Simulation summary

1. hcp Fe: r2SCAN meta-GGA distance between nearest iron atoms 2.53 Å
2. LaAu₂GaGe (P4/nmm, #129): r2SCAN meta-GGA nearest-neighbour bond length d(Au–Ge) 2.51 Å, nearest-neighbour bond length d(Au–Ga) 2.59 Å, nearest-neighbour bond length d(La–Ge) 3.33 Å
3. Na₄MnPu₃Se₈ (R3̄m, #166): r2SCAN+rVV10 nearest-neighbour bond length d(Mn–Se) 2.78 Å, nearest-neighbour bond length d(Pu–Se) 2.87 Å, nearest-neighbour bond length d(Na–Se) 2.97 Å
4. Ba₂ScTcO₆ (C2/m, #12): r2SCAN meta-GGA nearest-neighbour bond length d(Tc–O) 1.91 Å, nearest-neighbour bond length d(Sc–O) 1.98 Å, nearest-neighbour bond length d(Ba–O) 2.87 Å
5. SrNiSn₃ (I4mm, #107): r2SCAN meta-GGA nearest-neighbour bond length d(Ni–Sn) 2.49 Å, nearest-neighbour bond length d(Sr–Sn) 3.43 Å
6. La₃YIn₂ (Pmc2₁, #26): r2SCAN meta-GGA nearest-neighbour bond length d(La–In) 3.24 Å, nearest-neighbour bond length d(Y–In) 3.26 Å, distance between nearest lanthanum atoms 3.29 Å
7. TlSn2Cl6 (C2/m): r2SCAN+rVV10 nearest-neighbour bond length d(Sn–Cl) 2.47 Å, nearest-neighbour bond length d(Tl–Cl) 3.16 Å
8. Pd8Te2Se (C2/m): r2SCAN meta-GGA nearest-neighbour bond length d(Pd–Se) 2.58 Å, nearest-neighbour bond length d(Pd–Te) 2.61 Å
9. CaMg4Ag (Pmma): r2SCAN meta-GGA nearest-neighbour bond length d(Mg–Ag) 2.71 Å, nearest-neighbour bond length d(Ca–Ag) 3.07 Å
10. ScNiSi (Pnma, #62): r2SCAN meta-GGA nearest-neighbour bond length d(Ni–Si) 2.33 Å, nearest-neighbour bond length d(Sc–Ni) 2.74 Å
11. BaHgPuTe₃ (P2₁/m, #11): r2SCAN+rVV10 distance between nearest mercury atoms 2.95 Å, nearest-neighbour bond length d(Pu–Te) 3.12 Å, nearest-neighbour bond length d(Hg–Te) 3.13 Å, nearest-neighbour bond length d(Ba–Te) 3.41 Å
12. Rb2YNpO6 (Fm-3m): r2SCAN meta-GGA nearest-neighbour bond length d(Np–O) 2.02 Å, nearest-neighbour bond length d(Y–O) 2.28 Å, nearest-neighbour bond length d(Rb–O) 3.04 Å